DFT results

transition-state theory on r2SCAN+rVV10 with PBEsol's prefactor run on Mo adatom on pseudomorphic 2 ML Co/Cu(100) (remark: not checked against measurements; functionals disagree on its spin; the added element's arrangement is assumed; the prefactor is assumed, and may be tenfold off) finished: rate constant k_ex(25 °C) per path for exchange with a surface atom = 0.00031 s⁻¹, rate constant k_ex(100 °C) per path for exchange with a surface atom = 0.45 s⁻¹, rate constant k_ex(250 °C) per path for exchange with a surface atom = 1800 s⁻¹, rate constant k_ex(400 °C) per path for exchange with a surface atom = 180000 s⁻¹